Computed values

With r2SCAN, we obtain for MgMnSb (space group Pnma) a magnetic moment per atom of 0.00 μB/atom.
With r2SCAN shifted to the HSE06 gap, we obtain for the plutonium phosphide PuP5 (space group No. 11) a calculated offset of the absorption onset above the band gap of 0.77 eV, a direct absorption edge (α = 10 μm⁻¹) of 1.56 eV, an α_direct at λ = 589 nm of 22 per μm and a maximum theoretical PV efficiency for a 0.5-micrometer-thick absorber (direct absorption only) of 8.2 %.
With r2SCAN, we obtain for the Ba-Sr-Al compound BaSr2Al5 (space group No. 194) a 5p orbital population per Ba atom (occupied states) of 5.9, an EF-referenced center of mass of the occupied Ba 5p partial DOS of -14.32 eV, a 3p orbital population per Al atom (occupied states) of 2.6 and an EF-referenced center of mass of the occupied Al 3p partial DOS of -2.23 eV.
With r2SCAN+rVV10, we obtain for the barium tin sulfide BaSn2S3 (space group No. 11) a splitting of the top two valence bands of 0.27 eV.
With r2SCAN, we obtain for BaSrGe2 (space group Pmc21) an ε″ (interband, 0.5 eV) of 8.2, an ε″ (interband, 0.75 eV) of 9.7, an ε″ (interband, 1 eV) of 9.7, an ε″ (interband, 1.25 eV) of 9.0, an ε″ (interband, 1.5 eV) of 6.6 and an ε″ (interband, 2 eV) of 14.
Calculations on the Ba-Pt-Au compound Ba2Pt2Au (space group No. 15) with r2SCAN yield a formation energy from the elements of -0.82 eV per atom.
Calculations on the magnesium zinc cobalt oxide Mg30ZnCoO32 (space group No. 123) with r2SCAN+U yield a principal component of the electric field gradient at the zinc site of 0.094 ×10²¹ V/m², a η of the EFG at Zn of 0.01, a Zn quadrupolar coupling constant CQ (absolute value) of 0.278 MHz, a position of the highest-frequency peak in the zinc NQR spectrum of 0.084 MHz, a principal component of the electric field gradient at the cobalt site of 10.7 ×10²¹ V/m² and a η of the EFG at Co of 0.03.
With r2SCAN, we obtain for FrPH4 (space group No. 63) a mean Bader basin volume V_Bader of Fr of 48.5 Å³, a mean Bader basin volume V_Bader of P of 35.2 Å³ and a mean Bader basin volume V_Bader of H of 12.3 Å³.